First-principles data

- Co-Al compound CoAl$_3$ [P6$_3$/mmc], (0001) facet, 7.5 Å slab: rVV10 density of states within about 0.2 eV of the Fermi level 0.613 states/eV per atom
- Sc$_5$SiTe$_4$(100) surface [I4/m], 18.2 Å slab: HSE06 density of states within about 0.2 eV of the Fermi level 0.347 states/eV per atom
- Rh-Ga compound Rh$_3$Ga [Pm$\bar{3}$m]: BEEF-vdW density of states within about 0.2 eV of the Fermi level 1.132 states/eV per atom, mean Fermi velocity 2.896 10⁵ m/s
- Ni$_3$Ti$_3$GeSi$_2$, (10$\bar{1}$0) thin film, thickness ≈ 10 Å, indices referred to the ordered cell, Pb substituted for the outermost Si: PBEsol density of states within about 0.2 eV of the Fermi level 0.840 states/eV per atom
- YCoRuGe$_2$ (yttrium cobalt ruthenium germanide) [I$\bar{4}$m2], (100) facet, 4.0 Å slab: HSE06 density of states within about 0.2 eV of the Fermi level 0.235 states/eV per atom, spin polarisation near the Fermi level 4.77 %
- Sc3Te4 [C2/m]: EV93 density of states within about 0.2 eV of the Fermi level 0.517 states/eV per atom
- NbRuP (niobium ruthenium phosphide) [Pnma], (001) facet, 7.1 Å slab: r²SCAN density of states within about 0.2 eV of the Fermi level 0.757 states/eV per atom
- AuSn$_3$Sb (gold tin antimonide) [P2$_1$/c], (001) facet, 17.8 Å slab: PBEsol (remark: doubtful) density of states within about 0.2 eV of the Fermi level 0.490 states/eV per atom
- Cr-Al compound CrAl$_2$, (001) thin film, ca. 12 Å thick, outermost aluminum exchanged for magnesium: HSEsol density of states within about 0.2 eV of the Fermi level 0.387 states/eV per atom, spin polarisation near the Fermi level -19.41 %, largest spin moment on one atom 3.647 μB
- Nb-Ru-Al compound NbRu$_5$Al$_4$ [P4/mmm], (110) facet, 8.6 Å slab: PBEsol density of states within about 0.2 eV of the Fermi level 0.837 states/eV per atom
- Au-Zn-In compound Au$_2$Zn$_2$In [P4/mbm], (100) facet, 3.9 Å slab: PBEsol density of states within about 0.2 eV of the Fermi level 0.356 states/eV per atom
- La$_6$GeSe$_5$(010) surface [C2/m], 6.4 Å slab: r²SCAN density of states within about 0.2 eV of the Fermi level 0.393 states/eV per atom
- Ta-Pd-Cu compound TaPd$_2$Cu [P4/mmm], (110) facet, 4.0 Å slab: rev-vdW-DF2 density of states within about 0.2 eV of the Fermi level 0.956 states/eV per atom
- V-Pd compound VPd$_7$ [I4/mmm]: HSEsol density of states within about 0.2 eV of the Fermi level 0.469 states/eV per atom
- Pd-Zn compound PdZn$_3$ [Pm$\bar{3}$m], (111) facet, 4.4 Å slab: r²SCAN+rVV10 (remark: doubtful) density of states within about 0.2 eV of the Fermi level 0.438 states/eV per atom
- Y-Pt-In compound Y$_3$PtIn$_5$ [P$\bar{6}$2m], (10$\bar{1}$0) facet, 6.4 Å slab: LDA (remark: doubtful) density of states within about 0.2 eV of the Fermi level 0.957 states/eV per atom